Calculations on Ga(NH3)F3 (Aem2) with DFT-r2SCAN (remark: signs depend on the cell's orientation) yield a nonlinear optical coefficient d32 of 0.38 pm/V, a nonlinear optical coefficient d31 of 0.36 pm/V and a nonlinear optical coefficient d33 of 0.34 pm/V.